[PBEsol] Ti2Cu2Si2AsP (P4mm, no. 99) (remark: without LO-TO splitting): highest zone-center phonon = 382 cm⁻¹
[PET-OMAD-S (machine-learned potential)] BaZrS3 (C2/m, no. 12) (remark: without LO-TO splitting): highest zone-center phonon = 356 cm⁻¹